Q: What does r²SCAN+rVV10 give for Li4MgCdCo2N4 [Pm] (remark: not the ground state)?
A: The total magnetic moment per atom is 0.50 μB/atom.

Q: What does r²SCAN give for Mn3Al2B2 [Cmmm]?
A: The total magnetic moment per atom is 1.16 μB/atom.

Task: estimate the r²SCAN result for Mn4GaC2As [P-6m2].
Answer: total magnetic moment per atom 1.05 μB/atom

Q: What does HISS give for Ir2YO6 [P-31m]?
A: The total magnetic moment per atom is 0.33 μB/atom.